Calculated properties

With PBEsol, we obtain for Nb3Mo13 (space group #38) (pressure: 20 GPa) a density of states within about 0.4 eV of the Fermi level of 0.537 states/eV per atom.
With PBEsol, we obtain for GaAl7Sb2As6 (space group #6) a computed band gap of 0.8 eV.